Relaxed structures from a DFT study of the etch step *Al + *OH + HF(g) → *Al-F + H2O(g) (HF turning OH into H2O) on amorphous Al2O3 with 7.2 OH per nm²

They can include metastable forms and reference structures, such as a clean host or a free molecule. Learned potentials proposed many of the starting structures, and made any amorphous part.

A slab (Al36FH15O61), relaxed in r2SCAN+rVV10 with the first 52 atoms held:
113
Lattice="10.3634 0 0 -0.0736 10.699 0 0 0 25" pbc="T T F"
H 0.559 4.656 6
H 9.607 0.713 6.199
H 5.632 10.403 6.731
O 0.467 5.129 6.829
O 9.748 10.666 6.761
H 9.216 6.821 7.071
O 5.081 10.394 7.52
H 5.85 3.325 7.611
H 1.074 0.032 7.696
O 8.667 6.339 7.703
O 9.895 2.857 7.856
O 7.309 9.059 7.923
O 7.394 1.112 8.008
O 5.21 2.731 8.013
O 2.407 3.369 8.13
Al 9.449 4.684 8.081
Al 1.776 5.05 8.104
O 2.843 6.349 8.106
Al 8.641 10.293 8.097
O 1.708 0.529 8.281
Al 1.059 2.227 8.485
Al 5.694 1.061 8.626
O 7.882 4.029 8.639
O 9.609 8.793 8.656
Al 8.473 2.212 8.85
Al 5.698 9.097 8.78
Al 8.071 7.672 8.858
O 3.776 9.044 9.201
Al 3.864 3.176 9.336
O 0.419 4.942 9.326
O 9.387 0.712 9.424
Al 3.141 7.388 9.432
O 4.031 1.361 9.509
O 6.329 7.542 9.528
Al 2.936 10.63 9.5
O 5.972 10.427 9.972
Al 6.879 4.149 10.114
O 0.801 2.328 10.245
O 5.134 4.168 10.174
Al 10.305 8.272 10.16
O 1.593 7.613 10.329
O 9.011 7.104 10.36
O 7.605 2.534 10.503
O 2.728 4.054 10.619
Al 0.226 0.58 10.739
O 4.096 6.629 10.674
Al 0.954 4.024 10.781
O 1.936 10.629 10.955
O 7.274 5.504 11.122
Al 5.875 6.843 11.183
O 9.971 9.604 11.252
Al 4.009 4.947 11.604
Al 5.913 10.126 11.637
Al 8.887 5.951 11.693
O 10.044 4.57 11.943
Al 8.074 1.798 12.099
Al 1.973 7.269 12.083
O 6.381 8.441 12.177
O 9.792 1.299 12.25
O 4.403 10.516 12.47
O 6.911 0.555 12.574
O 2.458 5.646 12.562
O 5.233 5.969 12.623
O 0.247 7.438 12.675
Al 2.563 10.392 12.683
O 4.508 3.572 12.774
Al 10.073 9.153 12.899
O 2.759 8.506 13.056
O 2.326 1.448 13.211
O 7.666 3.09 13.241
O 8.586 5.945 13.507
O 0.915 10.179 13.533
Al 3.46 2.592 13.822
Al 6.004 3.334 13.762
Al 9.647 4.401 13.778
Al 0.515 1.155 13.865
Al 7.035 8.5 13.856
Al 5.28 0.236 14.025
O 8.787 8.647 13.975
O 0.209 2.933 14.297
Al 2.242 5.354 14.302
Al 5.097 6.136 14.324
O 5.062 1.919 14.504
O 0.522 5.527 14.536
Al 9.946 7.064 14.466
H 1.139 3.261 14.643
O 9.267 0.889 14.836
O 2.57 3.733 14.786
O 6.459 7.146 14.804
O 6.523 9.964 14.774
O 3.732 10.093 14.833
O 6.034 4.711 14.912
O 3.464 6.559 14.881
Al 2.824 8.352 14.923
Al 7.611 5.662 15.088
O 0.964 8.048 15.2
O 8.634 4.186 15.376
F 1.361 1.086 15.639
Al 8.997 2.492 15.618
Al 7.951 10.632 15.609
H 3.567 10.346 15.755
O 8.827 6.764 15.942
H 0.77 8.521 16.018
O 7.534 1.576 16.334
H 8.541 7.612 16.34
H 0.667 1.716 16.445
H 6.674 1.904 16.601
O 3.063 8.64 16.66
O 8.43 9.439 16.776
O 10.234 2.32 16.973
H 0.265 3.134 17.3
H 2.953 7.904 17.262
H 8.79 9.704 17.623

A slab (Al36FH15O61), relaxed in r2SCAN+rVV10 with the first 52 atoms held:
113
Lattice="10.3634 0 0 -0.0736 10.699 0 0 0 25" pbc="T T F"
H 0.559 4.656 6
H 9.607 0.713 6.199
H 5.632 10.403 6.731
O 0.467 5.129 6.829
O 9.748 10.666 6.761
H 9.216 6.821 7.071
O 5.081 10.394 7.52
H 5.85 3.325 7.611
H 1.074 0.032 7.696
O 8.667 6.339 7.703
O 9.895 2.857 7.856
O 7.309 9.059 7.923
O 7.394 1.112 8.008
O 5.21 2.731 8.013
O 2.407 3.369 8.13
Al 9.449 4.684 8.081
Al 1.776 5.05 8.104
O 2.843 6.349 8.106
Al 8.641 10.293 8.097
O 1.708 0.529 8.281
Al 1.059 2.227 8.485
Al 5.694 1.061 8.626
O 7.882 4.029 8.639
O 9.609 8.793 8.656
Al 8.473 2.212 8.85
Al 5.698 9.097 8.78
Al 8.071 7.672 8.858
O 3.776 9.044 9.201
Al 3.864 3.176 9.336
O 0.419 4.942 9.326
O 9.387 0.712 9.424
Al 3.141 7.388 9.432
O 4.031 1.361 9.509
O 6.329 7.542 9.528
Al 2.936 10.63 9.5
O 5.972 10.427 9.972
Al 6.879 4.149 10.114
O 0.801 2.328 10.245
O 5.134 4.168 10.174
Al 10.305 8.272 10.16
O 1.593 7.613 10.329
O 9.011 7.104 10.36
O 7.605 2.534 10.503
O 2.728 4.054 10.619
Al 0.226 0.58 10.739
O 4.096 6.629 10.674
Al 0.954 4.024 10.781
O 1.936 10.629 10.955
O 7.274 5.504 11.122
Al 5.875 6.843 11.183
O 9.971 9.604 11.252
Al 4.009 4.947 11.604
Al 5.876 10.121 11.64
Al 8.895 5.932 11.709
O 10.069 4.556 11.96
Al 8.003 1.815 12.093
Al 1.988 7.274 12.08
O 9.725 1.316 12.197
O 6.362 8.45 12.19
O 4.377 10.547 12.492
O 6.868 0.555 12.582
O 2.473 5.647 12.564
O 5.234 5.972 12.62
O 0.277 7.426 12.669
Al 2.546 10.395 12.692
O 4.489 3.602 12.809
Al 10.099 9.132 12.9
O 2.743 8.526 13.069
O 7.608 3.109 13.194
O 2.288 1.447 13.294
O 8.624 5.923 13.52
O 0.886 10.238 13.524
Al 0.37 1.223 13.706
Al 3.501 2.546 13.792
Al 6.009 3.342 13.811
Al 9.702 4.36 13.835
Al 7.064 8.51 13.868
O 8.813 8.609 13.944
Al 5.349 0.232 14.037
Al 2.257 5.395 14.294
Al 5.137 6.153 14.324
O 0.198 2.886 14.362
O 5.053 1.913 14.496
Al 9.949 7.055 14.473
O 0.561 5.531 14.562
H 1.62 3.337 14.841
O 2.574 3.711 14.802
O 6.493 7.149 14.799
O 6.603 9.981 14.784
O 9.401 0.83 14.92
O 6.035 4.725 14.935
O 3.49 6.551 14.878
Al 2.845 8.347 14.943
O 3.855 10.026 14.886
Al 7.648 5.641 15.111
O 0.977 8.069 15.188
O 8.649 4.162 15.375
Al 9.201 2.495 15.718
Al 8.025 10.627 15.679
O 8.849 6.766 15.948
H 3.843 10.118 15.857
H 0.768 8.524 16.015
O 7.606 1.584 16.286
H 8.574 7.618 16.361
O 3.086 8.632 16.672
O 8.446 9.388 16.808
H 7.025 1.834 17.005
O 10.157 2.389 17.196
H 2.873 7.985 17.341
H 9.09 9.689 17.467
H 0.056 3.165 17.69
H 0.006 1.094 17.804
F 0.085 0.161 18.137

A slab (Al36FH15O61), relaxed in r2SCAN+rVV10 with the first 52 atoms held:
113
Lattice="10.3634 0 0 -0.0736 10.699 0 0 0 25" pbc="T T F"
H 0.559 4.656 6
H 9.607 0.713 6.199
H 5.632 10.403 6.731
O 0.467 5.129 6.829
O 9.748 10.666 6.761
H 9.216 6.821 7.071
O 5.081 10.394 7.52
H 5.85 3.325 7.611
H 1.074 0.032 7.696
O 8.667 6.339 7.703
O 9.895 2.857 7.856
O 7.309 9.059 7.923
O 7.394 1.112 8.008
O 5.21 2.731 8.013
O 2.407 3.369 8.13
Al 9.449 4.684 8.081
Al 1.776 5.05 8.104
O 2.843 6.349 8.106
Al 8.641 10.293 8.097
O 1.708 0.529 8.281
Al 1.059 2.227 8.485
Al 5.694 1.061 8.626
O 7.882 4.029 8.639
O 9.609 8.793 8.656
Al 8.473 2.212 8.85
Al 5.698 9.097 8.78
Al 8.071 7.672 8.858
O 3.776 9.044 9.201
Al 3.864 3.176 9.336
O 0.419 4.942 9.326
O 9.387 0.712 9.424
Al 3.141 7.388 9.432
O 4.031 1.361 9.509
O 6.329 7.542 9.528
Al 2.936 10.63 9.5
O 5.972 10.427 9.972
Al 6.879 4.149 10.114
O 0.801 2.328 10.245
O 5.134 4.168 10.174
Al 10.305 8.272 10.16
O 1.593 7.613 10.329
O 9.011 7.104 10.36
O 7.605 2.534 10.503
O 2.728 4.054 10.619
Al 0.226 0.58 10.739
O 4.096 6.629 10.674
Al 0.954 4.024 10.781
O 1.936 10.629 10.955
O 7.274 5.504 11.122
Al 5.875 6.843 11.183
O 9.971 9.604 11.252
Al 4.009 4.947 11.604
Al 5.884 10.122 11.642
Al 8.893 5.938 11.704
O 10.054 4.545 11.956
Al 8.012 1.816 12.088
Al 1.984 7.264 12.083
O 9.743 1.333 12.205
O 6.366 8.448 12.19
O 4.385 10.534 12.499
O 6.888 0.552 12.574
O 2.471 5.644 12.566
O 5.233 5.97 12.621
O 0.259 7.412 12.658
Al 2.551 10.39 12.691
O 4.506 3.572 12.777
Al 10.093 9.116 12.896
O 2.728 8.527 13.066
O 7.632 3.114 13.195
O 2.297 1.428 13.316
O 8.607 5.921 13.516
O 0.874 10.222 13.531
Al 0.396 1.202 13.7
Al 3.486 2.582 13.828
Al 6.006 3.333 13.787
Al 9.671 4.366 13.81
Al 7.055 8.504 13.87
Al 5.337 0.23 14.048
O 8.807 8.612 13.951
Al 2.261 5.35 14.308
Al 5.122 6.141 14.326
O 0.285 2.908 14.359
O 5.063 1.911 14.496
O 0.544 5.514 14.538
Al 9.948 7.04 14.471
H 1.252 3.249 14.661
O 2.591 3.723 14.792
O 6.481 7.145 14.802
O 6.613 9.988 14.784
O 9.387 0.906 14.903
O 6.042 4.715 14.92
O 3.481 6.559 14.875
Al 2.838 8.33 14.941
O 3.866 10.001 14.896
Al 7.634 5.634 15.102
O 0.967 8.051 15.18
O 8.653 4.137 15.355
Al 8.052 10.615 15.657
Al 9.148 2.496 15.803
O 8.844 6.741 15.944
H 3.857 10.08 15.868
H 0.766 8.476 16.024
O 7.632 1.537 16.378
H 8.585 7.593 16.365
O 3.04 8.632 16.677
O 8.531 9.382 16.766
H 7.084 1.722 17.141
O 10.128 2.445 17.252
H 2.905 7.952 17.335
H 0.334 3.165 17.517
H 9.07 9.714 17.5
H 10.211 1.18 17.985
F 10.173 0.283 18.396

A slab (Al36FH13O60), relaxed in r2SCAN+rVV10 with the first 52 atoms held:
110
Lattice="10.3634 0 0 -0.0736 10.699 0 0 0 25" pbc="T T F"
H 0.559 4.656 6
H 9.607 0.713 6.199
H 5.632 10.403 6.731
O 0.467 5.129 6.829
O 9.748 10.666 6.761
H 9.216 6.821 7.071
O 5.081 10.394 7.52
H 5.85 3.325 7.611
H 1.074 0.032 7.696
O 8.667 6.339 7.703
O 9.895 2.857 7.856
O 7.309 9.059 7.923
O 7.394 1.112 8.008
O 5.21 2.731 8.013
O 2.407 3.369 8.13
Al 9.449 4.684 8.081
Al 1.776 5.05 8.104
O 2.843 6.349 8.106
Al 8.641 10.293 8.097
O 1.708 0.529 8.281
Al 1.059 2.227 8.485
Al 5.694 1.061 8.626
O 7.882 4.029 8.639
O 9.609 8.793 8.656
Al 8.473 2.212 8.85
Al 5.698 9.097 8.78
Al 8.071 7.672 8.858
O 3.776 9.044 9.201
Al 3.864 3.176 9.336
O 0.419 4.942 9.326
O 9.387 0.712 9.424
Al 3.141 7.388 9.432
O 4.031 1.361 9.509
O 6.329 7.542 9.528
Al 2.936 10.63 9.5
O 5.972 10.427 9.972
Al 6.879 4.149 10.114
O 0.801 2.328 10.245
O 5.134 4.168 10.174
Al 10.305 8.272 10.16
O 1.593 7.613 10.329
O 9.011 7.104 10.36
O 7.605 2.534 10.503
O 2.728 4.054 10.619
Al 0.226 0.58 10.739
O 4.096 6.629 10.674
Al 0.954 4.024 10.781
O 1.936 10.629 10.955
O 7.274 5.504 11.122
Al 5.875 6.843 11.183
O 9.971 9.604 11.252
Al 4.009 4.947 11.604
Al 5.885 10.12 11.641
Al 8.891 5.931 11.7
O 10.055 4.546 11.951
Al 8.014 1.818 12.089
Al 1.99 7.266 12.082
O 9.743 1.326 12.212
O 6.375 8.451 12.193
O 4.388 10.532 12.505
O 6.883 0.555 12.577
O 2.479 5.651 12.572
O 5.236 5.972 12.621
O 0.272 7.425 12.667
Al 2.551 10.399 12.684
O 4.516 3.567 12.769
Al 10.095 9.125 12.897
O 2.732 8.539 13.058
O 7.631 3.122 13.18
O 2.313 1.423 13.33
O 8.615 5.926 13.509
O 0.879 10.224 13.535
Al 0.397 1.204 13.715
Al 3.495 2.59 13.833
Al 6.013 3.335 13.785
Al 9.677 4.36 13.809
Al 7.069 8.507 13.874
Al 5.361 0.236 14.038
O 8.819 8.615 13.961
O 0.308 2.915 14.336
Al 2.271 5.362 14.32
Al 5.133 6.145 14.326
O 5.071 1.909 14.499
O 0.549 5.509 14.532
Al 9.961 7.037 14.458
H 1.251 3.252 14.654
O 2.627 3.742 14.797
O 6.495 7.147 14.805
O 6.633 9.996 14.786
O 9.401 0.923 14.927
O 6.049 4.717 14.916
O 3.498 6.584 14.871
Al 2.841 8.332 14.918
O 3.918 9.951 14.92
Al 7.645 5.628 15.096
O 0.991 8.032 15.184
O 8.658 4.134 15.341
Al 8.051 10.654 15.666
Al 9.176 2.514 15.869
O 8.86 6.74 15.94
H 3.908 10.078 15.88
H 0.881 8.215 16.126
H 8.573 7.584 16.347
O 7.616 1.562 16.373
F 2.936 8.543 16.632
O 8.476 9.412 16.799
H 7.033 1.767 17.104
O 10.141 2.466 17.283
H 0.305 3.214 17.557
H 8.981 9.646 17.579

A slab (Al36FH13O60), relaxed in r2SCAN+rVV10 with the first 52 atoms held:
110
Lattice="10.3634 0 0 -0.0736 10.699 0 0 0 25" pbc="T T F"
H 0.559 4.656 6
H 9.607 0.713 6.199
H 5.632 10.403 6.731
O 0.467 5.129 6.829
O 9.748 10.666 6.761
H 9.216 6.821 7.071
O 5.081 10.394 7.52
H 5.85 3.325 7.611
H 1.074 0.032 7.696
O 8.667 6.339 7.703
O 9.895 2.857 7.856
O 7.309 9.059 7.923
O 7.394 1.112 8.008
O 5.21 2.731 8.013
O 2.407 3.369 8.13
Al 9.449 4.684 8.081
Al 1.776 5.05 8.104
O 2.843 6.349 8.106
Al 8.641 10.293 8.097
O 1.708 0.529 8.281
Al 1.059 2.227 8.485
Al 5.694 1.061 8.626
O 7.882 4.029 8.639
O 9.609 8.793 8.656
Al 8.473 2.212 8.85
Al 5.698 9.097 8.78
Al 8.071 7.672 8.858
O 3.776 9.044 9.201
Al 3.864 3.176 9.336
O 0.419 4.942 9.326
O 9.387 0.712 9.424
Al 3.141 7.388 9.432
O 4.031 1.361 9.509
O 6.329 7.542 9.528
Al 2.936 10.63 9.5
O 5.972 10.427 9.972
Al 6.879 4.149 10.114
O 0.801 2.328 10.245
O 5.134 4.168 10.174
Al 10.305 8.272 10.16
O 1.593 7.613 10.329
O 9.011 7.104 10.36
O 7.605 2.534 10.503
O 2.728 4.054 10.619
Al 0.226 0.58 10.739
O 4.096 6.629 10.674
Al 0.954 4.024 10.781
O 1.936 10.629 10.955
O 7.274 5.504 11.122
Al 5.875 6.843 11.183
O 9.971 9.604 11.252
Al 4.009 4.947 11.604
Al 5.887 10.123 11.643
Al 8.892 5.933 11.701
O 10.055 4.544 11.955
Al 8.016 1.816 12.088
Al 1.987 7.266 12.084
O 9.747 1.332 12.212
O 6.37 8.449 12.192
O 4.388 10.535 12.502
O 6.895 0.55 12.574
O 2.476 5.649 12.569
O 5.235 5.969 12.62
O 0.265 7.423 12.663
Al 2.551 10.393 12.687
O 4.512 3.568 12.771
Al 10.091 9.124 12.897
O 2.736 8.531 13.063
O 7.631 3.118 13.183
O 2.304 1.426 13.319
O 8.61 5.927 13.51
O 0.879 10.222 13.53
Al 0.402 1.203 13.71
Al 3.489 2.585 13.829
Al 6.01 3.333 13.782
Al 9.677 4.364 13.811
Al 7.06 8.507 13.873
Al 5.335 0.23 14.049
O 8.811 8.62 13.962
Al 2.263 5.353 14.314
Al 5.128 6.139 14.324
O 0.293 2.908 14.37
O 5.068 1.911 14.499
O 0.545 5.514 14.528
Al 9.956 7.04 14.462
H 1.254 3.252 14.681
O 2.602 3.729 14.787
O 6.486 7.145 14.805
O 6.614 9.993 14.787
O 9.406 0.905 14.924
O 6.045 4.714 14.917
O 3.491 6.562 14.878
Al 2.845 8.33 14.934
O 3.877 9.989 14.909
Al 7.641 5.629 15.095
O 0.983 8.042 15.176
O 8.653 4.138 15.343
Al 8.04 10.651 15.656
Al 9.179 2.512 15.823
O 8.851 6.742 15.939
H 3.882 10.051 15.882
H 0.851 8.328 16.089
H 8.565 7.585 16.348
O 7.623 1.571 16.354
O 3.007 8.605 16.691
O 8.469 9.413 16.793
H 6.95 1.821 16.986
F 10.128 2.509 17.189
H 3.08 7.862 17.287
H 8.934 9.648 17.596

A slab (Al36FH13O60), relaxed in r2SCAN+rVV10 with the first 52 atoms held:
110
Lattice="10.3634 0 0 -0.0736 10.699 0 0 0 25" pbc="T T F"
H 0.559 4.656 6
H 9.607 0.713 6.199
H 5.632 10.403 6.731
O 0.467 5.129 6.829
O 9.748 10.666 6.761
H 9.216 6.821 7.071
O 5.081 10.394 7.52
H 5.85 3.325 7.611
H 1.074 0.032 7.696
O 8.667 6.339 7.703
O 9.895 2.857 7.856
O 7.309 9.059 7.923
O 7.394 1.112 8.008
O 5.21 2.731 8.013
O 2.407 3.369 8.13
Al 9.449 4.684 8.081
Al 1.776 5.05 8.104
O 2.843 6.349 8.106
Al 8.641 10.293 8.097
O 1.708 0.529 8.281
Al 1.059 2.227 8.485
Al 5.694 1.061 8.626
O 7.882 4.029 8.639
O 9.609 8.793 8.656
Al 8.473 2.212 8.85
Al 5.698 9.097 8.78
Al 8.071 7.672 8.858
O 3.776 9.044 9.201
Al 3.864 3.176 9.336
O 0.419 4.942 9.326
O 9.387 0.712 9.424
Al 3.141 7.388 9.432
O 4.031 1.361 9.509
O 6.329 7.542 9.528
Al 2.936 10.63 9.5
O 5.972 10.427 9.972
Al 6.879 4.149 10.114
O 0.801 2.328 10.245
O 5.134 4.168 10.174
Al 10.305 8.272 10.16
O 1.593 7.613 10.329
O 9.011 7.104 10.36
O 7.605 2.534 10.503
O 2.728 4.054 10.619
Al 0.226 0.58 10.739
O 4.096 6.629 10.674
Al 0.954 4.024 10.781
O 1.936 10.629 10.955
O 7.274 5.504 11.122
Al 5.875 6.843 11.183
O 9.971 9.604 11.252
Al 4.009 4.947 11.604
Al 5.821 10.107 11.638
Al 8.891 5.95 11.695
O 10.095 4.603 11.952
Al 7.953 1.754 12.07
Al 1.988 7.287 12.088
O 9.675 1.273 12.184
O 6.36 8.455 12.167
O 4.335 10.508 12.523
O 6.824 0.516 12.579
O 2.482 5.654 12.553
O 5.227 6.002 12.605
O 0.283 7.458 12.667
Al 2.504 10.39 12.7
O 4.517 3.633 12.903
Al 10.093 9.147 12.896
O 2.703 8.539 13.1
O 2.207 1.463 13.238
O 7.623 2.927 13.352
O 8.668 6.007 13.481
O 0.839 10.262 13.574
Al 0.315 1.234 13.696
Al 3.448 2.54 13.718
Al 9.849 4.518 13.827
Al 7.075 8.539 13.83
O 8.818 8.663 13.961
Al 5.303 0.155 14.089
O 0.057 2.894 14.231
Al 6.016 3.17 14.21
Al 2.334 5.401 14.285
Al 5.164 6.167 14.301
O 4.841 1.79 14.514
Al 9.979 7.112 14.481
O 0.658 5.621 14.57
O 2.549 3.699 14.795
O 6.512 7.186 14.763
O 6.621 9.96 14.816
Al 8.606 2.589 14.944
H 1.626 3.356 14.921
O 3.523 6.563 14.882
O 9.201 0.894 14.953
O 6.056 4.79 14.957
Al 2.826 8.329 15.005
O 3.877 9.916 14.96
Al 7.662 5.717 15.079
O 0.964 8.128 15.213
O 8.737 4.311 15.276
O 6.987 2.416 15.667
Al 8.073 10.449 15.805
O 8.885 6.772 15.924
H 3.925 10.001 15.931
H 0.643 8.644 15.969
H 6.742 1.897 16.443
H 8.727 7.65 16.354
O 3.06 8.563 16.749
O 9.008 9.218 16.661
F 7.418 0.464 17.175
H 2.796 7.904 17.389
H 8.936 9.367 17.608
